When a (001) slab of FeB-type titanium monoboride (9.0 Å film) is calculated with rev-vdW-DF2 (remark: doubtful: it includes the strain energy of another functional's geometry), the γ_surf is 3.43 J m⁻².
When the (0001) surface of ilmenite CdSnO3 (R-3) (20.0 Å film) is calculated with vdW-DF2 (remark: doubtful: it includes the strain energy of another functional's geometry), the γ_surf is 0.85 J m⁻².
We ran rev-vdW-DF2 on a (100) slab of Hf5ZrN6 (C2/m, no. 12) (20.3 Å film) (remark: doubtful: it includes the strain energy of another functional's geometry) and found that its γ_surf is 1.90 J m⁻².
We ran r²SCAN on a (11-20) slab of ordered GaP0.5As0.25Sb0.25 (R3m, no. 160) (8.0 Å film) (remark: doubtful: it includes the strain energy of another functional's geometry) and found that its γ_surf is 0.62 J m⁻².
When the (100) surface of MoGe2 (Pnma) (9.5 Å film) is calculated with PET-OMat-S (machine-learned potential), the γ_surf is 1.44 J m⁻².
We ran rigid-ion Morse (force field) on the (100) surface of rutile SnO2 (P42/mnm) (9.5 Å film) and found that its γ_surf is 2.20 J m⁻².
When a (010) slab of Zr4CN3 (C2/m, no. 12) (4.9 Å film) is calculated with GGA-PBEsol, the γ_surf is 3.19 J m⁻².
We ran LDA on a (0001) slab of geikielite (magnesium titanate) (R-3, no. 148) (13.9 Å film) (remark: doubtful: it includes the strain energy of another functional's geometry) and found that its γ_surf is 1.28 J m⁻².
We ran PET-OMat-S (machine-learned potential) on a (101) slab of KFe2As2 (I4/mmm, no. 139) (3.6 Å film) and found that its γ_surf is 0.78 J m⁻².
We ran GGA-PBEsol on a (100) slab of mercuric sulfate (HgSO4) (Pmn21, no. 31) (6.6 Å film) and found that its γ_surf is 0.30 J m⁻².
We ran PET-OMat-S (machine-learned potential) on the (0001) surface of hcp Li (P63/mmc) (10.0 Å film) and found that its γ_surf is 0.45 J m⁻².
Measurements on Bi (phase not stated) find a mean surface energy of 0.501 J/m² (509 to 518 K). When a (0001) slab of rhombohedral bismuth (R-3m, no. 166) (7.8 Å film) is calculated with GGA-PBEsol, the γ_surf is 0.27 J m⁻².
In experiments on In (I4/mmm), the mean surface energy is 0.674 J/m² (high temperature, near melting point). We ran GGA-PBE on a (001) slab of body-centered tetragonal indium (4.3 Å film) (remark: doubtful: it includes the strain energy of another functional's geometry) and found that its γ_surf is 0.43 J m⁻².
We ran GGA-PBE on a (110) slab of L10 NiFe (5.3 Å film) and found that its γ_surf is 2.34 J m⁻².
We ran GGA-PBEsol on a (010) slab of In3PAs2 (Imm2, no. 44) (19.0 Å film) (remark: doubtful: it includes the strain energy of another functional's geometry) and found that its γ_surf is 0.54 J m⁻².
We ran r²SCAN on a (11-20) slab of TaMoCN (P-6m2, no. 187) (5.4 Å film) and found that its γ_surf is 1.12 J m⁻².
When a (100) slab of TiCuAl2 (Imm2, no. 44) (4.1 Å film) is calculated with GGA-PBE, the γ_surf is 1.52 J m⁻².
As measured, TiO2 (rutile, P42/mnm) has a mean surface energy of 2.2 J/m² (anhydrous surface). When a (001) slab of bronze-phase titanium dioxide (19.0 Å film) is calculated with GGA-PBE, the γ_surf is 0.40 J m⁻².
When a (001) slab of scheelite-type rubidium pertechnetate (6.5 Å film) is calculated with PET-OMat-S (machine-learned potential), the γ_surf is 0.12 J m⁻².
Experimentally, Ag (Fm-3m) has a mean surface energy of 1.14 J/m² (crystal-vapor). We ran SCC-DFTB (tight binding) on a (0001) slab of silver (Ag) (R-3m, no. 166) (7.1 Å film) and found that its γ_surf is 1.08 J m⁻².
We ran GGA-PBEsol on a (001) slab of MoGe (P213, no. 198) (10.0 Å film) (remark: doubtful: it includes the strain energy of another functional's geometry) and found that its γ_surf is 1.96 J m⁻².
When a (110) slab of MgLaHg2 (Fm-3m, no. 225) (5.3 Å film) is calculated with PET-MAD-S 1.6 (machine-learned potential), the γ_surf is 0.78 J m⁻².
We ran GGA-PBE on a (010) slab of In2GaAs2Sb (Imm2, no. 44) (6.5 Å film) and found that its γ_surf is 0.49 J m⁻².
We ran LAK on a (010) slab of tantalum pentoxide (Ta2O5) (Pmmn, no. 59) (19.5 Å film) (remark: doubtful: it includes the strain energy of another functional's geometry) and found that its γ_surf is 0.75 J m⁻².
We ran PBEsol+D3(BJ) on a (111) slab of vacancy-ordered double perovskite cesium hexachlorostannate (18.6 Å film) (remark: doubtful: it includes the strain energy of another functional's geometry) and found that its γ_surf is 0.18 J m⁻².
When a (110) slab of B3 aluminum phosphide (13.6 Å film) is calculated with WC (remark: doubtful: it includes the strain energy of another functional's geometry), the γ_surf is 1.05 J m⁻².
When a (010) slab of ordered Zr0.5Ti0.5Si0.5Ge0.5 (P21/m, no. 11) (3.7 Å film) is calculated with GGA-PBEsol, the γ_surf is 1.94 J m⁻².
We ran PET-OMat-S (machine-learned potential) on a (100) slab of W3Ge2Si4 (Fmm2, no. 42) (6.9 Å film) and found that its γ_surf is 1.83 J m⁻².
When a (100) slab of InScO3 (C2/m, no. 12) (17.2 Å film) is calculated with LDA (remark: doubtful: it includes the strain energy of another functional's geometry), the γ_surf is 1.22 J m⁻².
We ran PET-MAD-S 1.6+D3(BJ) (machine-learned potential) on the (100) surface of Y2Sc2InN5 (C2/m) (4.8 Å film) and found that its γ_surf is 3.49 J m⁻².
We ran GGA-PBEsol on a (001) slab of CoNiSi4 (C2/m, no. 12) (12.9 Å film) and found that its γ_surf is 2.02 J m⁻².
When the (010) surface of RuIrO4 (Cmmm) (9.5 Å film) is calculated with LDA (remark: doubtful: it includes the strain energy of another functional's geometry), the γ_surf is 1.89 J m⁻².